Within VASP (PBEsol, Makov-Payne), HfO2 with an O_3c vacancy next to two Ti atoms (Δμ(O) = −4.15 eV) (remark: Fermi level 2 eV below the conduction edge) is found to have a formation energy E_f of 0.553 eV.